[scalar-relativistic r²SCAN] isolated neutral Na–In diatomic system, in the lowest electronic state located: energy of the next electron configuration found above the lowest at 2.2 Å separation = 0.32 eV, energy of the next electron configuration found above the lowest at 2.4 Å separation = 0.39 eV, energy of the next electron configuration found above the lowest at 2.6 Å separation = 0.22 eV
[HISS] monoclinic ZrO2 (P21/c), Te on O's site, on the O site with 3 Zr neighbours at a mean 2.09 Å, net spin 1 μB at charge +1 and 0 μB at charge 0 (remark: it has rearranged away from the named sites; one charge is never the lowest (negative U); the host also self-traps holes; from an extrapolated curve; such barriers missed their lab check, and real ones can be far lower): classical barrier to hole trapping by the defect in charge state 0, from configuration-coordinate curves = 1.68 eV